According to GGA-PBEsol, Cl substituting for Ir at the Σ3 (112)[1-10] symmetric tilt grain boundary in CsCl-type IrAl (one solute atom per 0.88 nm²) (remark: not checked against measurements) has a segregation energy at the most stable site, relative to a substitutional site in bulk IrAl (negative = favorable segregation) of -1.31 eV.